When RbKTl$_{2}$Ag$_{4}$Te$_{4}$ (#12) is calculated with PBEsol, the ⟨d$_{NN}$⟩ (Ag site, 3-fold coordination) is 2.740 angstrom.